Calculated properties

Formula; Space group; System; Method; Remark; Result
free-standing Hf0.5Zr0.5O2 slab (parent phase: antipolar orthorhombic Pbca, orientation: (001), cation layers: 6); -; 2 O replaced (2 F for each) per 53 Å² surface cell per side, layer-by-layer Hf/Zr ordering, indices of the 10.0 × 5.2 × 5.1 Å bulk cell; r²SCAN+rVV10; not checked against measurements; "mean bond length of O bound to 3 cations (at the surface) 2.10 Å; mean Bader charge of O bound to 3 cations (at the surface) -1.31 e; mean bond length of O bound to 4 cations (at the surface) 2.20 Å; mean Bader charge of O bound to 4 cations (at the surface) -1.35 e"
α-cristobalite SiO2(101) with a single-silanol density of 4.9 nm⁻²; -; "reaction Si-O-H* + GaMe3 → Si-O-GaMe2* + CH4 (next cycle's ligand exchange; following O-H* + SiCl4 → O-SiCl3* + HCl and then O-SiCl3* + H2O → O-SiCl2(OH)* + HCl and then O-SiCl2(OH)* + H2O → O-SiCl(OH)2* + HCl and then O-SiCl(OH)2* + H2O → O-Si(OH)3* + HCl; the grafted Si is bonded to one O of the surface), cell area 1.63 nm²"; HSE06-D3(BJ)//r²SCAN+rVV10 with a CCSD(T) cluster correction; not checked against measurements; "adsorption energy before reaction (negative if bound) -0.88 eV; reaction energy (from the separated reactants to the separated products) -1.50 eV; reaction energy (from the separated reactants to the adsorbed products, before desorption) -1.63 eV; desorption energy of the gaseous product 0.13 eV"
the reaction HCOOH* → HCOO* + H* on Mo(110) precovered with 1.7 C6H6 per nm²; -; 1.75 nm² cell; RPBE//rev-vdW-DF2; -; "activation barrier from the adsorbed reactant 0.54 eV; reverse activation barrier from the separately adsorbed products 1.50 eV"
F-43m BP with [Si_P] = 1.3×10²¹ cm⁻³ (3.12% of P sites); -; periodically doped with neutral impurities, r2SCAN cell parameters from before doping, excluding SOC; TASK on r²SCAN geometries; not checked against measurements; "shift of the valence band edge on doping (aligned at the host's cores) 0.166 eV; spectral weight kept by the valence band edge 96 %; share of the valence band edge on Si 3.2 %; shift of the conduction band edge on doping (aligned at the host's cores) 0.074 eV; spectral weight kept by the conduction band edge 99 %; share of the conduction band edge on Si 0.8 %"
reaction Ir(cod)(Cp)* → Ir(cod)* + (Cp)* on Ir(111) precovered with 5.6 CO per nm²; -; 1.61 nm² cell, cod: 1,5-cyclooctadiene; harmonic transition-state theory on optB88-vdW//rev-vdW-DF2; "the same calculation in rev-vdW-DF2 missed its lab check on clean surfaces' barriers; the path may rise further; any barrier to entering the layer is left out; only an estimate, as no saddle converged; may be too fast, as any rise to the separated fragments isn't counted"; log10 of the reaction probability per collision from the gas (300 °C, if the layer doesn't block it) -0.4
rutile stannic oxide; -; pair made of Al on the Sn site and Al on the Sn site, charge 0, spin 1, about C1 symmetry, nucleus: O with 1 Al at 2.11 Å and 2 Sn at 2.23 to 2.26 Å, 2.78 Å from the atom with the most spin; r²SCAN on HSE06 geometries; in a test radical the isotropic part was over 25% off the all-electron value; "isotropic ¹⁷O hyperfine coupling a -45.6 MHz; axial ¹⁷O hyperfine coupling b (A∥ = a + 2b) -53.9 MHz"
Si3H8(ads) → SiH3SiH2SiH2(ads) + H(ads) on TiSi2(111) (C54 phase, Si termination, I precoverage 5.9 nm⁻²); -; supercell area of 1.36 nm²; harmonic transition-state theory on rev-vdW-DF2; "this method missed its lab check on clean surfaces' barriers; it may split as it lands; the layer has a lower arrangement that the search missed; the layer rearranges into a higher form than its reference, and a lower one may exist"; "log10 of the forward rate constant in s⁻¹ (200 °C) 4.9; log10 of the forward rate constant in s⁻¹ (300 °C) 6.0; log10 of the forward rate constant in s⁻¹ (400 °C) 6.7"
the aqueous cleavage of the Si-Ge bond of SiH(GeH3)2-GeH3 (a cluster model of SiGe) by HF2⁻ with NH4⁺; -; 3 further explicit waters, etchant at 1 mol/L, its parts already together, associative path; r²SCAN-D4/SMD//B3LYP-D4; "this method missed its lab check; the change with temperature is unreliable; ωB97M-V's barriers for Ge and SiGe are far above those from measured etch rates"; log10 of the Eyring rate per bond in s⁻¹ (80 °C, 1 mol/L of preassociated etchant) -3.1
interstitial H2 in amorphous In-Zn-O (In:Zn = 1:3); -; mean over near-void sites; r²SCAN + transition-state theory; "a learned potential made the glass; not checked against measurements"; log10 of the lowest-barrier hop's rate per second (charge 0, H2 moves to another place, at 100 °C) 0.3
reactant complex of the gas-phase reaction MoH2Cp2 + C6H5OH → MoH2(OC6H5)Cp + CpH; -; "singlet; second reactant: a molecular model of a phenolic hydroxyl; surface modeled: an oxidised carbon mask, or a resist"; ωB97X-D3(BJ); -; "H-C distance (bond that the reaction forms) 2.70 Å; H-C Mayer bond order (bond that the reaction forms) 0.00"
gas-phase dissociation Pt(MeCp)HMe2 → Pt(MeCp)HMe + CH3; -; -; r²SCAN-D4//ωB97X-D3(BJ); not checked against measurements; bond dissociation energy at 0 K 2.15 eV
amorphous Ga-Zn oxide (Ga:Zn = 1:2); -; "Zn atom (neighbours O at 1.91, 1.95, 1.96 and 2.13 Å; nearest metal Zn at 2.82 Å; 4.65 Å from the defect) at an O vacancy (charge +1; the missing O was bonded to 1 Ga and 2 Zn; nearest metals Ga at 1.6 Å, Zn at 1.9 Å, Zn at 2.1 Å, Ga at 2.9 Å and Zn at 3.4 Å)"; DFT (r2SCAN); "a learned potential made the glass; this form is never the stable one in HSE06"; "net s spin on the atom (in its PAW sphere) 0.002 electrons; net p spin on the atom (in its PAW sphere) 0.002 electrons; net d spin on the atom (in its PAW sphere) 0.001 electrons"
beta-gallia; C2/m; pair made of Fe on the Ga site and Li on the Ga site, charge 0, spin 5/2, on the Ga site with 4 O at a mean 1.84 Å and the Ga site with 6 O at a mean 2.00 Å, about C1 symmetry, nucleus: O with 2 Ga at 1.83 to 1.98 Å and 1 Fe at 1.94 Å, 1.94 Å from the atom with the most spin; r²SCAN on HSE06 geometries; in a test radical the isotropic part was over 25% off the all-electron value; "isotropic ¹⁷O hyperfine coupling a -14.8 MHz; axial ¹⁷O hyperfine coupling b (A∥ = a + 2b) -1.87 MHz"
non-crystalline In–Ga–Zn oxide with [In]:[Ga]:[Zn] = 2:1:3; -; "O atom (bonded to 2 Ga and 2 Zn; 3.30 Å from the defect) at an O vacancy (charge 0; the missing O was bonded to 1 In, 1 Ga and 1 Zn; nearest metals Ga at 1.7 Å, Zn at 1.7 Å, In at 2.2 Å, In at 3.0 Å and Zn at 3.3 Å)"; HSE06 on r²SCAN geometries; "such values missed their lab check; a learned potential made the glass"; quadrupole coupling C_Q of ¹⁷O -2.76 MHz
bare monoclinic ZrO2(-111); -; band of the Hf-Cl stretch of Cl bonded to Hf (one mode per cell) at the reacting site after the step HfCl3* → HfCl2* + Cl* (earlier: HfCl4 dissociates at its bond to Cl), 1.3 nm² cell; r²SCAN+rVV10; "not checked against measurements; the product may have lower forms; less sure, as it couples to atoms that were held"; infrared intensity (per cell, field normal to the surface) 15 km/mol
amorphous indium-zinc oxide (2:1 In:Zn); -; "In atom (bonded to 6 O; 3.32 Å from the defect) at interstitial H (charge -1; as H on metal; nearest metals Zn at 2.0 Å, In at 2.0 Å, Zn at 2.0 Å, Zn at 2.3 Å and Zn at 3.1 Å)"; LAK on r²SCAN geometries; "such values missed their lab check, which had only other elements; a learned potential made the glass; it may ionize in a larger cell; usually not the lowest form at this charge"; quadrupole coupling C_Q of ¹¹⁵In -103 MHz
bare Ge(100), with buckled dimers (p(2×2)); -; intact adsorbed SiHMe3, coverage 0.78 per nm²; r²SCAN on r²SCAN+rVV10 geometries; -; shift of the vacuum level by the adsorbate (relative to the adsorbate-free surface) -0.75 eV
F on O's site in amorphous InGaZnO4 of low density (4.75 g/cm³); -; at an O site originally bonded to Ga at 1.82 Å, In at 2.15 Å, In at 2.16 Å; HSE06 (relaxed in HSE06); "a learned potential made the glass; not checked against measurements; one site in one model"; Fermi level, counted upwards from the conduction band minimum, at which the ion takes two electrons and parts into a neutral O vacancy and a distant ion (charge +1) 0.13 eV
reaction Ni(EtCp)* → Ni* + (EtCp)* on Ni/Si-terminated NiSi(010) (axes b < a < c); -; -; RPBE//rev-vdW-DF2; -; activation barrier from the adsorbed reactant 0.81 eV
vacant O site near the interface of the Hf0.5Zr0.5O2/SiO2 stack on the (001) face of Si; -; 0.6 Å into the amorphous SiO2 from interface 2, the first interface of SiO2 with Hf0.5Zr0.5O2, at a site bonded to 2 Si; hybrid DFT (HSE06); "one site in one model; one charge is only metastable; not converged with the cell's size; this method missed its lab check"; "transition level above valence band of Si (+2/0) -0.36 eV; transition level below conduction band of Si (+2/0) 1.48 eV; transition level above valence band of amorphous SiO2 (+2/0) 3.16 eV; transition level below conduction band of amorphous SiO2 (+2/0) 4.31 eV; transition level above valence band of amorphous Hf0.5Zr0.5O2 (+2/0) 2.75 eV; transition level below conduction band of amorphous Hf0.5Zr0.5O2 (+2/0) 2.56 eV"
aluminium nitride (AlN); -; pair made of B on the Al site and a vacant N site, charge +2, spin 1/2, about Cs symmetry, nucleus: B with 3 N at 1.52 to 1.53 Å, part of the defect, 3.68 Å from the atom with the most spin; r²SCAN on HSE06 geometries; -; "quadrupole coupling eQVzz/h of ¹¹B 3.64 MHz; net spin on the atom (in its Voronoi cell) 0.034 electrons"
perovskite SrTiO3 with 2 Na for Sr and 2 Ta for Ti in 8 formula units; -; one quasi-random cell, stress-free; DFT-LDA; not checked against measurements; energy relative to 0.75 perovskite SrTiO3 + 0.25 perovskite NaTaO3 58.8 meV per formula unit
the reaction Rh(cod)(Cp)* + O* → Rh(cod)* + cyclo[CH(O)CHCHCHCH]* on Rh(211); -; cod: 1,5-cyclooctadiene; harmonic transition-state theory on optB88-vdW//rev-vdW-DF2; "the same calculation in rev-vdW-DF2 missed its lab check on barriers; only an estimate, as no saddle converged"; log10 of the backward rate constant in s⁻¹ (300 °C, per site at unit coverages) -4.9
wurtzite ZnO alloyed with Cd at 8.33% of the cation sites; -; (0001) growth plane, +3% biaxial strain, disorder represented by a single quasi-random Zn44Cd4O48 supercell; DFT-LDA; the same calculation in r2SCAN+rVV10 missed its lab check; "optical permittivity perpendicular to c 5.48; optical permittivity along c 5.34"
the aqueous cleavage of the Si-O bond of Si(OSiH3)3-OH (a cluster model of SiO2) by water (helped by H2PO4⁻); -; 3 further explicit waters, etchant at 1 mol/L, associative path; LC-ωPBE-D3(BJ)/SMD//B3LYP-D4; "this method missed its lab check; in ωB97M-V/SMD it lies below a neighboring minimum, so is no barrier from that side"; Gibbs energy of the third transition state relative to the separated reactants (H transfer, 25 °C) 51.0 kJ/mol
H-decorated V_O near the interface of HfO2/SiO2/Si(001), model 2; -; a-SiO2, 0.8 Å from interface 1 = upper Si(001) surface in contact with SiO2; DFT (r2SCAN); "one site in one model; not checked against measurements"; binding energy (positive if bound) relative to a free H atom (Fermi level at the VBM of Si) 1.58 eV
hafnon (hafnium orthosilicate); -; Pt on the Hf site; hybrid DFT (HSE06); -; "zero phonon line (hole capture at charge -2) 3.98 eV; relaxation energy (hole capture at charge -2) 1.18 eV; mean phonon energy (hole capture at charge -2) 62 meV; classical barrier to nonradiative capture (hole capture at charge -2) 1.65 eV; emission peak if radiative (hole capture at charge -2) 2.79 eV; emission width at 300 K (hole capture at charge -2) 0.70 eV"
ruthenium monosilicide (RuSi); Pm-3m; Y diffusion by exchange with a vacancy, occupying the Ru lattice site, associated with a missing Ru atom; PBEsol on r²SCAN geometries; "the same calculation in r2SCAN missed its lab check; may not be converged with the cell's size; an upper bound"; activation energy of diffusion at a fixed vacancy concentration 2.85 eV
rhodium monosilicide (RhSi); Pnma; free-standing (001) slab, 1.91 nm thick,, 24-atomic-layer slab, both surfaces Si-terminated, unrelaxed spacing of 0.93 Å to the subsurface Rh layer, T = 300 K, transport along [100]; RPBE on rescaled r²SCAN geometries; not checked against measurements; "ballistic conductance per width (Fermi level shifted by -0.2 eV) 3.92 G₀/nm; ballistic conductance per width (Fermi level shifted by -0.1 eV) 2.70 G₀/nm; ballistic conductance per width (Fermi level shifted by +0.1 eV) 3.90 G₀/nm; ballistic conductance per width (Fermi level shifted by +0.2 eV) 4.87 G₀/nm"
ZnS in the cubic F-43m structure with 3.12% of the S atoms replaced by I (8.0×10²⁰ cm⁻³); -; periodically doped with neutral impurities, r2SCAN cell parameters from before doping, excluding SOC; HSE06 on r²SCAN geometries; not checked against measurements; "number of free electrons per dopant 1; computed band gap of the undoped host 3.357 eV"
solution-phase reaction Br2 + AlCl2(PH2)(H2O) → PH2Br + AlBrCl2(H2O) (solvent: water); -; in pure water, 1 M undissociated molecules, continuum solvation only; ωB97M-V/C-PCM//B3LYP-D4; checked against only a few measurements; Gibbs energy of reaction at 25 °C -228.7 kJ/mol
SiHCl3 adsorbed on the hydroxylated (0001) surface of wurtzite ZnO with 5.6 bridging OH per nm²; -; associative (non-dissociative) adsorption at 0.92 nm⁻²; r²SCAN+rVV10; "not checked against measurements; the slab has an unscreened polarization field; at best metastable, as a reacted form is lower in r2SCAN+rVV10; a bond of the surface opens"; adsorption energy (negative if bound) -1.79 eV